Calculated properties

Compound & Functional & Share of the lattice thermal conductivity that is tunnelling between modes at 300 K by the Boltzmann equation in r2SCAN+U [%] & Mean width of the phonons, as a share of their frequency, at 300 K by the Boltzmann equation in r2SCAN+U [%] \\
\hline
orthorhombic CrGdO3 & Boltzmann equation in r2SCAN+U & 3.59 & 1.44 \\